- ordered AgCuAl0.5In0.5GaSe2Te2 (C2, monoclinic): HSE06 mixing energy relative to AgCuAlGaSe2Te2 and AgCuInGaSe2Te2 in the C2 structure 3.777 meV per atom